DFT results

a learned potential, quasi-harmonic to first order, on a structure that the potential relaxed and DFT didn't run on tetragonal Sc4Ru7SiAs5 (space group I4mm, no. 107) finished: mean linear thermal expansivity at room temperature calculated with a machine-learned force field (MLFF) = 8.4 ppm/K, mean α_L (ML potential, 300–1000 K) = 8.9 ppm/K, average Grüneisen parameter at room temperature from a machine-learning potential = 1.86, thermal pressure coefficient αK_T at room temperature (MLIP) = 4.62 MPa/K, axial thermal expansivity along a at room temperature using a machine-learned force field = 8.3 ppm/K, linear thermal expansion coefficient along the b axis at room temperature from a machine-learned potential = 8.3 ppm/K
PET-OMAD, quasi-harmonic to first order (on a structure that the potential relaxed and DFT didn't) run on rhombohedral copper aluminum oxide CuAlO2 (space group R-3m, no. 166) finished: mean linear thermal expansivity at room temperature calculated with a machine-learned force field (MLFF) = 7.0 ppm/K, mean α_L (ML potential, 300–1000 K) = 9.0 ppm/K, average Grüneisen parameter at room temperature from a machine-learning potential = 1.18, axial thermal expansivity along a at room temperature using a machine-learned force field = 11.0 ppm/K, linear thermal expansion coefficient along the b axis at room temperature from a machine-learned potential = 11.0 ppm/K, α_c (300 K, MLIP) = -0.9 ppm/K [experiment: linear thermal expansion coefficient = 4.1 10⁻⁶/K (delafossite, along c), linear thermal expansion coefficient = 4.1 10⁻⁶/K (delafossite, along c, 298 to 1273 K)]